Simulation summary

the gas-phase dissociation GaMe2(OSiH3)⁺ → GaMe(OSiH3) + CH3⁺ | ωB97M-V//ωB97X-D3(BJ) (remark: not checked against measurements) | energy of dissociation at 0 K 3.77 eV
clean (0001) surface of ruthenium, reaction HfCp2Cl2 → Hf(C5H5)2Cl* + Cl* (HfCp2Cl2 = dichlorobis(cyclopentadienyl)hafnium) at a full inhibitor layer of butanethiol (bound by BuSH → C4H9S* + ½ H2; 5.7 per nm²), 1.57 nm² slab cell, gas phase at 10 Pa | transition-state theory on optB88-vdW//r2SCAN+rVV10 (remark: not checked against measurements; a surface atom is drawn up, over an unknown barrier; from a constrained structure, not a true saddle; the final products' energy is unknown; the inhibitors move aside, over an unknown barrier; with estimated vibrations) | lg(r_net / s⁻¹) per site, competing pathways excluded, T = 150 °C -59.4 | lg(r_net / s⁻¹) per site, competing pathways excluded, T = 250 °C -48.5 | lg(r_net / s⁻¹) per site, competing pathways excluded, T = 350 °C -41.0
splitting of a free MnO3Cl molecule into neutral MnO3 and Cl fragments | B2GP-PLYP-D3(BJ)//ωB97X-D3(BJ) (remark: not checked against measurements; the double hybrid and the other functionals disagree) | ΔE_diss(0 K) 3.80 eV
methyl-terminated amorphous SiO2 with residual OH (2.8 Si-CH3 and 1.4 OH per nm²), a model of SiOCH, bis(ethylcyclopentadienyl)ruthenium adsorbed on a full inhibitor layer of 1,3-dimethylimidazol-2-ylidene (bound by IMe + H* → C5H9N2*; 0.7 per nm²), 1.45 nm² supercell | transition-state theory on r2SCAN+rVV10 (remark: not checked against measurements; one patch of a glass that a learned potential made; the slab may have a lower form; with estimated vibrations) | activation energy of non-dissociative desorption at 250 °C (Arrhenius) 0.79 eV | log10 of the attempt frequency for molecular desorption in s⁻¹ at 250 °C 18.2 | log10 of the rate constant for non-dissociative desorption in s⁻¹ at 150 °C 8.8 | log10 of the rate constant for non-dissociative desorption in s⁻¹ at 250 °C 10.7 | log10 of the rate constant for non-dissociative desorption in s⁻¹ at 350 °C 11.9
a-InZnO (In:Zn = 1:3), Zn atom (with a share of the trapped electrons; neighbours O at 1.98, 2.06 and 2.15 Å; nearest metal Zn at 2.44 Å; 1.75 Å from the defect) at an O vacancy holding one H (charge -1; as H on metal; the missing O was bonded to 4 Zn; nearest metals Zn at 1.3 Å, Zn at 1.7 Å, Zn at 1.7 Å, Zn at 2.8 Å and In at 3.3 Å) | LAK ΔSCF on r2SCAN geometries (remark: not checked against measurements; a learned potential made the glass; it may ionize in a larger cell; metals trap two of the electrons, and in HSE06 such forms are almost never as stable as charge +1; includes a lasting rearrangement of the glass; without the cell's charged background, about 0.2 eV higher per unit of positive charge) | Zn 2p BE shift vs. mean Zn BE of the defect-free film -0.37 eV
amorphous Ta2O5 with 4.7 OH per nm², reaction Si(nPr)(OMe)3 → Si(nPr)(OMe)2* + OMe* (Si(nPr)(OMe)3 = trimethoxy(propyl)silane), 1.27 nm² cell | ωB97M-V//r2SCAN+rVV10 (remark: r2SCAN+rVV10 missed its lab check on barriers; one patch of a glass that a learned potential made; the slab has a lower form) | activation barrier relative to the adsorbed state 0.87 eV | saddle-point energy relative to the isolated reactants -0.87 eV
cyclo[C(CHCH3)CHCHCHCH] adsorbed on Rh(211) | optB88-vdW//rev-vdW-DF2 (remark: the same calculation in rev-vdW-DF2 missed its lab check) | E_ads (negative if bound) -3.56 eV | reaction energy of formation from gaseous CH4 and gaseous H2 4.66 eV
12-formula-unit anatase TiO2 cell containing 2 Al_Ti and 1 oxygen vacancy (V_O), most stable of the configurations tested, unstressed C2/m structure, axes as in ideal anatase with a ≤ b, single-domain constant-strain values at 0 K | LDA (remark: the same calculation in r2SCAN+rVV10 missed its lab check) | large-signal permittivity along b over ±1 MV/cm 35.4 | change in polarization along b on applying 1 MV/cm 3.05 μC/cm² | energy-storage density W at E = 1 MV/cm (E ∥ b) 1.52 J/cm³
unsupported (0001) nanosheet of 6 cation layers taken from the wurtzite polymorph of AlN (P6_3mc), 2 each of F⁻ and H⁺ adsorbed on the positive and negative surfaces, respectively, per 2×2 cell of 33 Å² | one-shot HSE06 on r2SCAN+rVV10 orbitals and geometries (remark: not checked against measurements; sensitive to the arrangement of H; the k-mesh can miss a band edge) | electron affinity of the P+ face measured from the bulk EC 2.82 eV | bulk-based EA of the negatively polarized surface 2.31 eV
4H-SiC [P63mc], interstitial N next to interstitial N, 4H polytype, charge +1, spin 1/2, about C1 symmetry, nucleus: Si with 4 C at 1.85 to 1.90 Å, 2.78 Å from the atom with the most spin | DD-PBE0 on HSE06 geometries (remark: this charge is never the stable one; the isotropic part lacks core polarization) | ²⁹Si a_iso -106 MHz | ²⁹Si anisotropic HFCC A_aniso (A∥ = A_iso + 2A_aniso) -14.3 MHz
5-layer stack of BN in Ab Ca Ab Ca Ab stacking, stacking listed bottom to top, anions in uppercase | r2SCAN+rVV10 (remark: not checked against measurements) | VBM at K relative to the vacuum level above -6.014 eV | VBM weight on layer 1 from the bottom 0.00 % | VBM weight on layer 2 from the bottom 50 % | VBM weight on layer 3 from the bottom 0.00 % | VBM weight on layer 4 from the bottom 50 % | VBM weight on layer 5 from the bottom 0.00 %
C2H6 adsorbed on bare monoclinic HfO2(-111), coverage 0.76 per nm², intact | rev-vdW-DF2//r2SCAN+rVV10 | adsorption energy E_ads (negative = exothermic) -0.32 eV
stack of α-In2Se3-type Ga2Se3 (fourfold side down), α-In2Se3-type Ga2Se3 (fourfold side up) and α-In2Se3-type Ga2Se3 (fourfold side up) (bottom to top) in AbBcA BaCcB CbAaC stacking, stacking listed bottom to top, anions in uppercase | rev-vdW-DF2 with spin-orbit coupling (remark: not checked against measurements; rough, as the gap is nearly or fully closed) | top of the valence band at 0.33 of the distance from Γ to M referred to the vacuum level above -4.192 eV | VBM weight on layer 1 from the bottom 56 % | VBM weight on layer 2 from the bottom 44 % | VBM weight on layer 3 from the bottom 0.00 % | E_CBM at Γ w.r.t. the vacuum above the top surface -4.165 eV | CBM weight on layer 1 from the bottom 2 %
the gas-phase reaction Al(CH3CH(CH2)CH3)3 → Al(CH3CH(CH2)CH3)2(CH3CHCH2) + CH3 | a collision-limit estimate on ωB97M-V//PBE0-D3(BJ) with Lindemann falloff (remark: not checked against measurements) | log10 of an upper bound on the rate constant in s⁻¹ at 300 °C, in 100 Pa of N2 -9.7
Si cluster model SiH(SiH3)2-SiH3 undergoing Si-Si oxidation by aqueous peroxyacetic acid, extra explicit H2O: 3, etchant: 1 mol/L, mechanism: one-step oxidation | ωB97M-V/SMD//B3LYP-D4 (remark: this method missed its lab check) | largest free energy barrier at 25 °C measured from the reactants or any preceding minimum 108.2 kJ mol⁻¹ | log10 of the Eyring rate constant per bond (s⁻¹) at 25 °C and 1 M etchant -6.2 | log_10 of the per-bond second-order Eyring rate constant (M⁻¹ s⁻¹) at 25 °C in the dilute limit -6.2
elementary step *SiH2N(C(CH3)(NCH(CH3)2))(CH(CH3)2) → *SiHN(C(CH3)(NCH(CH3)2))(CH(CH3)2) + *H on the Co/Si termination of CoSi2(110) | optB88-vdW//rev-vdW-DF2 (remark: the same calculation in rev-vdW-DF2 missed its lab check) | activation energy (Ea) relative to the adsorbed reactant state 0.31 eV
lead-doped tetragonal Hf0.5Zr0.5O2 (space group P42/nmc) with Pb on 3.12% of its cation sites and compensating vacancies on 1.56% of its O sites, fully relaxed, single Zr16Hf15PbO63 SQS | r2SCAN+rVV10 | Bader charge of Pb (average) 1.36 e | Bader charge of Hf (average) 2.73 e | Bader charge of Zr (average) 2.70 e | Bader charge of O (average) -1.36 e
a-InGaZnO4 model prepared by cooling at 270 K/ps, O atom (bonded to 1 In and 3 Zn; 2.79 Å from the defect) at an O vacancy holding one H (charge -1; as H on metal; the missing O was bonded to 2 In, 1 Ga and 1 Zn; nearest metals Ga at 1.8 Å, Zn at 1.9 Å, In at 2.3 Å, In at 3.5 Å and In at 3.6 Å) | r2SCAN (remark: not checked against measurements; a learned potential made the glass; metals trap two of the electrons, and in HSE06 such forms are almost never as stable as charge +1; includes a lasting rearrangement of the glass; without the cell's charged background, about 0.2 eV higher per unit of positive charge; with the core hole its sign may differ) | initial-state ΔBE(O 1s) vs. the O mean in the defect-free film 0.24 eV | initial-state contribution to the O 1s binding energy shift, referenced to the same atom with no defect present -0.03 eV
RhSi [No. 198], free-standing [100] NW (diameter 1.15 nm), 38-atom Rh19Si19 repeat unit | PBEsol on rescaled r2SCAN geometries | Fermi-level DOS per atom 0.465 states/(eV atom)
deprotonation of aqueous [ZrF3(OH)(H2O)4] to give [ZrF3(OH)2(H2O)]⁻, 2 H2O and H⁺ | ωB97M-V/SMD//B3LYP-D4 with 12 explicit outer waters (remark: this method missed its lab check; the method's mean absolute error on like measurements is 1.6 log units) | acid ionization constant (pK_a) at 25 °C 5.0 | standard reaction free energy ΔG° at 25 °C 28.3 kJ mol⁻¹
clean (110) surface of tungsten, reaction Si2Cl6 → Si2Cl5* + Cl* at a full inhibitor layer of butanethiol (bound by BuSH → C4H9* + S* + ½ H2; 2.7 per nm²), 1.48 nm² supercell | r2SCAN+rVV10 (remark: not checked against measurements; an unconfirmed saddle) | saddle-point energy relative to the isolated reactants 0.42 eV | activation barrier relative to the adsorbed state 1.08 eV | shift of the transition-state energy by the inhibitor, inhibited less uninhibited surface, each at its best site 1.13 eV
adsorbed CH3C(CH)N on Al/Ni-terminated NiAl(110) | RPBE//rev-vdW-DF2 (remark: the same calculation in rev-vdW-DF2 missed its lab check) | energy of formation from CH4(g), NH3(g) and H2(g) 4.56 eV
CaZn2Al2 [No. 139] | PBEsol + Boltzmann transport (remark: the same calculation in r2SCAN missed its lab check) | ρa(295 K), phonon-limited 7.55 micro-ohm cm | phonon-limited electrical resistivity along c at 295 K 10.0 micro-ohm cm | direction-averaged phonon-limited resistivity at 295 K 8.22 micro-ohm cm
Hf(OtBu)4 adsorbed on TiN(111), with a full layer of O in the places of the next N, adsorbed as the whole molecule, 0.68 per square nanometre | vdW-DF2 (remark: an idealized termination; a bond of the surface opens) | shortest bond from adsorbate O to surface Ti 2.07 angstrom
Σ19 (32-50) twin boundary in WC-type TaN | r2SCAN (remark: a lower structure may exist) | shortest distance between two nitrogen atoms 2.65 angstrom | shortest N–Ta separation 2.10 angstrom | shortest distance between two tantalum atoms 2.73 angstrom
hydrogen interstitial close to the amorphous Hf0.5Zr0.5O2/amorphous SiO2 interface, distance to interface 1 = 1.3 Å, in a-SiO2, CN(O) = 1 at q = +1, CN(Si) = 1 at q = -1 | HSE06 (remark: one site in one model; a metastable level; the H stays a proton, with its electrons on the stack's own atoms; this method missed its lab check; includes rebonding) | vertical defect level above the valence band edge of amorphous Hf0.5Zr0.5O2, charge state 0 to +1 1.26 eV | Franck-Condon shift in the final state of the 0 → +1 charge transition 3.90 eV | ΔQ (+1/0) 13.6 amu^½ Å
Al(C2H5)I2(a) → Al(C2H5)I(a) + I(a) on Al3Sc(111)-Al/Sc | rev-vdW-DF2 | length of the breaking Al-I bond in the transition state 3.00 angstrom | modulus of the imaginary harmonic frequency of the transition structure on a rigid slab 17 cm⁻¹ | net Bader charge of the adsorbate at the transition state -0.77 e | zero-point energy correction to the forward activation energy 0.00 eV
AlH3(N(CH3)3) adsorbed on Al-terminated Al3Ta(110) | rev-vdW-DF2 (remark: this method missed its lab check) | E_ads (negative if bound) -1.60 eV | ΔE_form (ref. Al(s), CH4(g), NH3(g), H2(g)) 1.01 eV
decomposition of adsorbed Al(CH3)2 to adsorbed Al(CH3) and adsorbed CH3 on Al-terminated θ-CuAl2(001) | r2SCAN+rVV10//rev-vdW-DF2 (remark: this method puts whole depositions too far uphill) | ΔE of reaction with adsorbates at infinite separation -0.07 eV
c-Si, substitutional tin next to a silicon self-interstitial, charge +1, spin 1/2, about Cs symmetry, nucleus: Sn with 5 Si at 2.52 to 2.68 Å, part of the defect, 2.68 Å from the atom with the most spin | DD-PBE0 on HSE06 geometries (remark: this charge is never the stable one) | spin-up minus spin-down electron count in the atom's Voronoi cell 0.015 electrons
MoN(CO)(a) → Mo(CO)(a) + N(a) on the Mo(110) facet | optB88-vdW//rev-vdW-DF2 (remark: the same calculation in rev-vdW-DF2 missed its lab check) | activation energy (Ea) relative to the adsorbed reactant state 0.64 eV
CsCl-type LuPd, relaxed using the r2SCAN functional | r2SCAN + Boltzmann transport with a constant mean free path (remark: not checked against measurements) | transverse orbital magnetoresistance Δρ/ρ at Bλ = 100 T nm (averaged over three axes) 0.54 % | transverse orbital magnetoresistance Δρ/ρ at Bλ = 1000 T nm (averaged over three axes) 14 % | orbital magnetoresistance with field parallel to current (average of three axes, B times mean free path = 100 T nm) 0.44 % | orbital magnetoresistance with field parallel to current (average of three axes, B times mean free path = 1000 T nm) 9.5 %